Calculated properties

- O2(ads) → 2 O(ads) on Ru(0001) with 5.9 preadsorbed O atoms per nm², 1.02 nm² surface supercell: RPBE//rev-vdW-DF2 (remark: no saddle, as the path falls straight to the products) forward barrier on the proposed reaction coordinate, measured from the adsorbed reactant 0.01 eV, height of the proposed path's energy maximum above the individually adsorbed products 2.66 eV